1. amorphous SiO₂ with 4.1×10¹⁴ OH/cm², reaction BuPO3H2 → O2P(OH)Bu* + H* (by O-H scission, opening one of the surface's Si-O bonds; BuPO3H2 = butylphosphonic acid), A = 1.45 nm², P = 10 Pa: transition-state theory on rev-vdW-DF2//r2SCAN+rVV10 (remark: this method missed its lab check on sticking probabilities; an unconfirmed saddle; one patch of a glass that a learned potential made; the slab has a lower form; with estimated vibrations) log10 of the first-order rate constant for reaction of the adsorbed species, in s⁻¹, at 250 °C 7.3
2. amorphous Si3N4 with 4.3 NH2 and 4.3 NH per nm², reaction ZrCp(NMe2)3 → ZrC11H23N3* (in which the surface's N-Si bond parts; ZrCp(NMe2)3 = (cyclopentadienyl)tris(dimethylamido)zirconium), 1.16 nm² cell, gas at 10 Pa: transition-state theory on HSE06-D3(BJ)//r2SCAN+rVV10 (remark: r2SCAN+rVV10 missed its lab check on sticking probabilities; its edge-sharing tetrahedra may be unusually reactive; one patch of a glass that a learned potential made; the slab has a lower form; with estimated vibrations) log10 of the first-order rate constant for reaction of the adsorbed species, in s⁻¹, at 250 °C -4.7